formula, symmetry, functional, result
intermetallic ZrAg₅, "P4/mmm, No. 123", EAM (force field), B0 99 GPa
Rh2As2SeS, P21, PET-OMAD-S+D3(BJ) (machine-learned potential), "speed of sound (shear waves, polycrystal) 3.253 km s⁻¹; elastic Debye temperature θD 426.5 K"
intermetallic FeAl₂, "Fmmm, No. 69", DFT-HSE06, atomic volume 15.7 Å³/atom
NbAg₃Se₂Te₂, "Cmm2, No. 35", DFT-HSE06, calculated minimum direct energy gap 2.237 eV